When CuAgSi4As6 (Cm) (on the lattice of CuAgSi4P6) is calculated with PBEsol (remark: doubtful: the gap is so narrow that the bands may be crossed or inverted), the computed smallest direct gap is 0.301 eV.